First-principles data

With optB86b-vdW, we obtain for a parallel bilayer of BN midway between Ab Bc and Ab Ca stacking (under a vertical pressure of 2 GPa, sites lettered from the bottom, anions in capitals) (remark: not checked against measurements; sensitive to the choice of valence shells) an energy (enthalpy) relative to Ab Bc stacking of 6.92 meV per unit cell and an interlayer spacing d (between the facing atomic planes) of 3.154 Å.